First-principles data

Formula; Space group; System; Method; Remark; Result
ordered Ga₁.₅Al₀.₅O₃; #8; -; r²SCAN; -; hole mass (harmonic mean over directions) 3.408 m_e
Ga₃In₂N₆Sc; #6; -; GGA-PBEsol; -; hole mass (harmonic mean over directions) 0.564 m_e
CdZnW2O8; P2; -; GGA-PBE; doubtful; hole mass (harmonic mean over directions) 1.080 m_e
PSe₅TiTl; #12; -; AM05; -; hole mass (harmonic mean over directions) 1.000 m_e
Sc3In3AlGaN8; Cm; -; LDA; -; hole mass (harmonic mean over directions) 0.599 m_e
Al₄Ga₂S₃Se₃; -; two-dimensional (2D) nanosheet; RPBE; doubtful; hole mass (harmonic mean over directions) 2.901 m_e
Cl₆Cs₂GaK; #216; -; GGA-PBEsol; doubtful; hole mass (harmonic mean over directions) 3.247 m_e
H₂Mg₄O₅; #164; -; revPBE+D3(BJ); -; hole mass (harmonic mean over directions) 1.108 m_e
ordered GaSe₀.₅S₀.₅; #8; two-dimensional (2D) nanosheet, N = 2 layers; PBE+D3(BJ); doubtful; hole mass (harmonic mean over directions) 2.930 m_e
Mg8S6SeTe; Cm; -; GGA-PBEsol; -; hole mass (harmonic mean over directions) 0.549 m_e
trigonal I₃Sb; -; two-dimensional (2D) nanosheet, 1-layer slab; PBE+D3(BJ); -; hole mass (harmonic mean over directions) 1.267 m_e
S₂Se₂SiSn; #5; -; GLLB-SC; -; hole mass (harmonic mean over directions) 0.728 m_e
F₇HMg₂Zn₂; #8; -; GGA-PBE; doubtful; hole mass (harmonic mean over directions) 2.977 m_e
Cd4HgZnSe3Te3; Cm; -; r²SCAN; -; "hole mass (harmonic mean over directions) 0.189 m_e; energy of mixing from Cd5ZnSe3Te3 and Hg5ZnSe3Te3 in the Cm structure 5.997 meV/atom"
ordered Sn₀.₅Si₀.₅O₂; #65; -; GGA-PBEsol; -; hole mass (harmonic mean over directions) 1.337 m_e
Cd₄F₃H₅; #215; -; PBE+D3; -; hole mass (harmonic mean over directions) 0.440 m_e